Calculated properties

indium sulphide (space group #8), 2D form, 2 ML
functional: rVV10
calculated Eg (direct): 1.383 eV
lab value: bulk In2S3 (β, I41/amd): smallest direct gap 2.0 eV (300 K, optical)

SrMgAgAuZn (space group C2)
functional: optB88-vdW
density of states N(E) averaged over approximately EF ± 0.4 eV: 0.463 states/eV per atom

Sr2CeIrO6 (space group P21/c), neutral Ce vacancy, 40-atom cell
functional: DFT-r2SCAN
density of states N(E) averaged over approximately EF ± 0.4 eV: 0.207 states/eV per atom
spin polarisation in the vicinity of the Fermi level: -91.61 %
M_tot per cell: 8 μB
largest single-site spin moment (m_max): 1.161 μB

Mg2Cd3S5 (space group Imm2), (010) surface, 10.2 Å film
functional: DFT (LDA)
EA: 3.9 eV